DFT results

According to DFT-r2SCAN, Pd2BiTe (P-6m2) (uniaxially strained by +1.2% along [1-100]) has an avg. transverse strain ε_T of -0.477 %.